When a Cl_{C} center in 4H-carborundum (4H polytype, hexagonal (h) C site, charge +3) is calculated with r2SCAN + T-matrix (remark: not checked against measurements; the defect's scattering is probably a little low; a charged defect's resonance can depend on the cell's size), the lowest frequency of resonant phonon scattering, identified from phase shifts, sharp or broad is 7.1 THz.